crystal & symmetry & theory & ⟨V$_{Bader}$⟩(La) [Å^3] & ⟨V$_{Bader}$⟩(Ir) [Å^3] & ⟨V$_{Bader}$⟩(Ge) [Å^3] \\
\hline
La$_2$Ir$_2$Ge & C2/c, #15 & DFT-r2SCAN & 21.3 & 23.8 & 20.3 \\